When Li3VS4 in Pmn21 is calculated with DFT-r2SCAN, the calculated density is 1.96 g/cm3 and the crystal binding energy relative to isolated atoms is 3.90 eV/atom.